Computed values

Crystal & Symmetry & Theory & Néel temperature from linear-response theory [K] \\
\hline
Ba2SmFe3O8 & P4/mmm & r²SCAN linear response, Monte Carlo & 691 \\